compound; space group; case; theory; remark; result
Cu2MoSe4; P-42m; self-trapped hole; r²SCAN+rVV10; no self-trapped carrier was found; E_trap 0.00 eV
NH4CsF2; No. 62; native fluorine interstitial (F_i), equilibrated with the crystal's decomposition phases; r²SCAN with HSE06 band edges; -; defect formation energy E^f for a mid-gap Fermi level 2.09 eV
Cs2PSe5(001) surface; No. 2; outermost layer Se, subsurface Cs, from the bulk band edges; r²SCAN+rVV10; -; electron affinity χ 3.3 eV
Zr3C2N(10-11) surface; No. 164; outermost layer half a plane of Zr, subsurface C, Zr and N; r2SCAN meta-GGA; -; directionally averaged tensile surface stress 1.0 N/m
Ag2CO3; P21/m; Ag vacancy; HSE06 hybrid DFT; -; "(-1/0) CTL above the VBM 0.11 eV; (-1/0) CTL below the CBM 1.77 eV"
AlInZnO4; No. 63; vacant aluminum site (VAl); HSE06 hybrid DFT; -; "(-3/-2) CTL above the VBM 1.74 eV; (-3/-2) CTL below the CBM 1.59 eV"
Mg3WN4; Pmn21; W vacancy; r²SCAN with HSE06 band edges; further charges may be stable; photoluminescence linewidth at 300 K for recombination of a valence-band hole with the defect in charge state 0 0.50 eV
monoclinic O₅PdSe₂; C2/c; erbium at the palladium position; r²SCAN+rVV10 with HSE06 band edges; "further charges may be stable; 4f levels left out"; "(0/+1) CTL above the VBM 1.90 eV; (0/+1) CTL below the CBM 0.96 eV"
Ag2SiTe3(11-1) surface; No. 9; outermost layer Ag, subsurface Ag and Te, from the bulk band edges; HSE06 hybrid DFT; -; IP 5.4 eV
Na2RuO3; C2/c; (010) surface, ending in Na3RuO4 over 2 O; r2SCAN meta-GGA; -; "lowest empty surface level below the bottom of the conduction band 0.13 eV; directionally averaged tensile surface stress 0.2 N/m"
HgCu2GeSe2S2; No. 5; selenium-site nitrogen (NSe), at the chemical potential limit most favorable to the defect; r²SCAN with HSE06 band edges; -; "defect formation energy ΔH_D,q (q = 0, E_F = E_V) 3.25 eV; defect formation energy ΔH_D,q (q = -1, E_F = E_V) 3.27 eV"
Ni0.5Mg0.5O; No. 225; random solid solution; r²SCAN+U; -; average sphere-integrated spin moment magnitude per Ni atom 1.68 Bohr magnetons